{"formula": "amorphous SiO2 with 4.1 OH/nm²", "case": "band of the rock of CH3 bonded to N (mixed with the umbrella of CH3 bonded to Si; the highest in wavenumber of 4 such; one mode per cell) at the reacting site before the step O-H* + O-SiMe2(NMe2)* → (O)2SiMe2* + HNMe2 (earlier: SiMe2(NMe2)2 binds at O-H and loses NMe2 as HNMe2), cell area 1.5 nm²", "xc": "r²SCAN+rVV10", "remark": "such values missed their lab check in r2SCAN+rVV10; one small patch, and a learned potential made the glass", "harmonic wavenumber [cm^-1]": 1280}
{"formula": "otherwise H-covered Si(001)-2×1", "case": "band of the umbrella of GeH3 bonded to Ge (one mode per cell) at the reacting site after the step GeH4(g) → GeH3* + H* (at the two atoms of one dimer (bare Si and bare Ge)), 2.4 nm² cell", "xc": "r²SCAN+rVV10", "remark": "the product may have lower forms", "harmonic wavenumber [cm^-1]": 772, "ω_harm (D in place of H) [cm^-1]": 554}
{"formula": "β-Si3N4(0001) with 6.0 NH2 and 6.0 NH per nm²", "case": "band of the scissor of NH2 bonded to Si (mixed with the antisymmetric deformation of CH3 bonded to N; one mode per cell) at the reacting site after the step N-H* + SiMe2(NMe2)2 → N-SiMe(NMe2)2* + CH4, 1.5 nm² cell", "xc": "r²SCAN+rVV10", "remark": "such values missed their lab check in r2SCAN+rVV10; the product may have lower forms", "harmonic wavenumber [cm^-1]": 1539, "ω_harm (D in place of H) [cm^-1]": 1151}